Computed values

K3AsP2 (C2/c), +1.6% uniaxial strain along [100], other dimensions held by optPBE-vdW → conduction-band effective mass 2.13 m_e
KBa2O6I (Fm-3m) by r2SCAN meta-GGA → conduction-band effective mass 0.56 m_e
NiN4H6O4 (No. 12), under an applied pressure of 2 GPa by r2SCAN+rVV10 (remark: doubtful) → conduction-band effective mass 1.69 m_e
SnSeO (No. 144), +1% (0001) biaxial strain by mBJ → conduction-band effective mass 0.41 m_e
ordered Zr0.25Ti0.75O2 (No. 6), +2.4% uniaxial deformation along [010] by r2SCAN meta-GGA (remark: doubtful) → conduction-band effective mass 4.04 m_e
tetragonal Pb3O4, +2% (100) biaxial strain by r2SCAN meta-GGA → conduction-band effective mass 0.40 m_e
C18H16N2O4 (No. 2), under an applied pressure of 1.5 GPa by PBEsol+D3(BJ) (remark: doubtful) → conduction-band effective mass 2.81 m_e
CsBe4As3 (No. 123) by DFT (PBEsol) → conduction-band effective mass 0.35 m_e
NaLuAg2Cl6 (No. 146), under an applied pressure of 6 GPa by HSE06 hybrid DFT → conduction-band effective mass 0.40 m_e
Ga3InAlN5 (R3m) by DFT (PBEsol) → conduction-band effective mass 0.26 m_e
C30H36Br2N2O4 (No. 2), under an applied pressure of 1.5 GPa by vdW-DF2 → conduction-band effective mass 3.23 m_e
Pb2SnMg2Se5 (I4mm) by N12 → conduction-band effective mass 0.14 m_e